Calculated properties

isolated Rh⁰–Bi⁰ atom pair, lowest electronic state found, head-on collision, by centre-of-mass energy / scalar-relativistic r2SCAN (remark: not checked against measurements; lacks spin-orbit coupling, which matters here) / distance of closest approach (at 1 eV): 1.985 Å / distance of closest approach (at 3 eV): 1.900 Å / distance of closest approach (at 10 eV): 1.740 Å / distance of closest approach (at 30 eV): 1.537 Å / distance of closest approach (at 100 eV): 1.269 Å
an isolated pair of neutral B and Cs atoms, lowest electronic state found, head-on collision, by centre-of-mass energy / scalar-relativistic PBE0 (remark: not checked against measurements; the basis may hold a barely bound electron too tightly) / distance of closest approach (at 1000 eV): 0.4155 Å
isolated Ne⁰–Rh⁰ atom pair, lowest electronic state found, head-on collision, by centre-of-mass energy / scalar-relativistic Hartree-Fock (remark: not checked against measurements) / distance of closest approach (at 1 eV): 2.073 Å / distance of closest approach (at 3 eV): 1.771 Å / distance of closest approach (at 10 eV): 1.473 Å / distance of closest approach (at 30 eV): 1.209 Å / distance of closest approach (at 100 eV): 0.928 Å / distance of closest approach (at 300 eV): 0.689 Å
isolated Br⁰–Cd⁰ atom pair, lowest electronic state found, head-on collision, by centre-of-mass energy / scalar-relativistic CCSD(T) (remark: not checked against measurements) / distance of closest approach (at 1 eV): 1.976 Å / distance of closest approach (at 3 eV): 1.865 Å / distance of closest approach (at 10 eV): 1.663 Å / distance of closest approach (at 30 eV): 1.423 Å / distance of closest approach (at 100 eV): 1.143 Å / distance of closest approach (at 300 eV): 0.908 Å
isolated Cr⁰–Hg⁰ atom pair, lowest electronic state found, head-on collision, by centre-of-mass energy / scalar-relativistic ωB97M-V (remark: not checked against measurements) / distance of closest approach (at 1 eV): 2.231 Å / distance of closest approach (at 3 eV): 2.011 Å / distance of closest approach (at 10 eV): 1.726 Å / distance of closest approach (at 30 eV): 1.441 Å / distance of closest approach (at 100 eV): 1.128 Å / distance of closest approach (at 300 eV): 0.879 Å
isolated He⁰–Te⁰ atom pair, lowest electronic state found, head-on collision, by centre-of-mass energy / scalar-relativistic LDA (remark: not checked against measurements) / distance of closest approach (at 1 eV): 1.802 Å / distance of closest approach (at 3 eV): 1.422 Å / distance of closest approach (at 10 eV): 1.157 Å / distance of closest approach (at 30 eV): 0.929 Å / distance of closest approach (at 100 eV): 0.680 Å / distance of closest approach (at 300 eV): 0.4642 Å
an isolated pair of neutral V and Os atoms, lowest electronic state found, head-on collision, by centre-of-mass energy / scalar-relativistic MP2 (remark: not checked against measurements) / distance of closest approach (at 300 eV): 0.839 Å / distance of closest approach (at 1000 eV): 0.632 Å / distance of closest approach (at 3000 eV): 0.4541 Å
isolated B⁰–Cl⁰ atom pair, lowest electronic state found, head-on collision, by centre-of-mass energy / scalar-relativistic MP2 (remark: not checked against measurements) / distance of closest approach (at 1000 eV): 0.2894 Å / distance of closest approach (at 3000 eV): 0.1617 Å